Simulation summary

- intermetallic YPt4Zn8 (I4/mmm, #139): r²SCAN distance between the nearest platinum and zinc atoms 2.58 angstrom, minimum Zn–Zn interatomic distance 2.63 angstrom, distance between the nearest yttrium and zinc atoms 3.02 angstrom